Simulation summary

beta-Ga2O3 [C2/m], Br on O's site, on the O site with 3 Ga neighbours at a mean 1.91 Å, net spin 0 μB at charge +3 and 1 μB at charge +2 by DD-r²SCAN (remark: one charge is never the lowest (negative U); such values missed their lab check) → vertical optical emission energy, conduction band to defect, charge +3 before capture 1.57 eV
HfZrO4 [Pc], S on O's site, on the O site with 2 Hf + 1 Zr neighbours at a mean 2.11 Å, net spin 0 μB at charge +4 and 1 μB at charge +3, in a metastable form at charge +4 by r2SCAN meta-GGA (remark: it has rearranged away from the named sites; one charge is never the lowest (negative U); such energies were too low in their lab check) → vertical optical emission energy, conduction band to defect, charge +4 before capture 1.73 eV
wurtzite GaN [P63mc], P on N's site next to interstitial Ga, net spin 1 μB at charge +2 and 0 μB at charge +1 by DD-r²SCAN (remark: one charge is never the lowest (negative U); such values missed their lab check) → vertical optical emission energy, conduction band to defect, charge +2 before capture 0.72 eV, vertical photoionisation energy for electron release from charge state +1 2.48 eV, vertical transition energy for radiative hole capture, initial charge state +1 1.21 eV, optical ionization energy (vertical) for hole detrapping from charge +2 2.98 eV